| Compound | Space group | System | Theory | Result | measured |
|---|---|---|---|---|---|
| orthorhombic Y4NiPt3 | #25 | spin polarization neglected | DFT-r2SCAN | modulus of rigidity (G) 29 GPa; Young modulus 80 GPa | - |
| orthorhombic Mn5NiRhPd | #71 | - | DFT-r2SCAN | incompressibility 128 GPa | - |
| anticotunnite cesium sulfide | - | - | DFT-HSE06 | theoretical band gap 3.3 eV | - |
| tetragonal K2NiF4 (potassium tetrafluoronickelate(II)) | #139 | - | DFT-HSE06 | maximum local magnetic moment 1.75 Bohr magnetons; spontaneous magnetization 0.00 T; energy advantage of parallel spin alignment over the best alternative arrangement -46 meV per magnetic atom | ordered moment 2 μB (K2NiF4 type, for Ni) |
| orthorhombic RbLuZnSe3 | #63 | - | DFT-r2SCAN | net magnetization 0.0 μ_B/atom | - |
| PbTcO3 | Imma | - | DFT-PBEsol | spontaneous weak-ferromagnetic magnetisation μ_0M 6.2 mT | - |
| monoclinic SrGeN2 | #15 | - | DFT-r2SCAN | crystal density 4.82 g/cm³; cohesive energy 4.46 eV/atom | - |
| TlLaOSe | P-3m1 | - | DFT-r2SCAN | net magnetization 0.0 μ_B/atom | - |
| tetragonal KFe2F7 | #139 | - | DFT-r2SCAN | net magnetization 0.0 μ_B/atom | - |
| HfZrO4 | Pm | - | DFT-HSE06 | theoretical minimum vertical gap between the valence and conduction bands 5.58 eV | - |
| orthorhombic Na2Mg2TeO6 | #20 | ion: Na, by: vacancy, directions: 1 | a learned potential (on structures that it relaxed and DFT didn't) | MLIP migration energy for vacancy-mediated Na diffusion along the most favorable pathway 0.07 eV | - |
| YSc(BO3)2 | R-3 | - | DFT-r2SCAN | E_f -3.3 eV/atom | - |